Pd₂Te [Pnma], (011) surface plane by r2SCAN+rVV10 (remark: perhaps lowered by a distortion) => surface energy σ 0.70 J/m2
Na3Fe5O9 [C2/c] by r2SCAN+rVV10 => ρ 3.90 g/cc, E_hull (compound itself excluded from the hull) 11 meV/atom, cohesive energy (E_coh) 4.93 eV atom⁻¹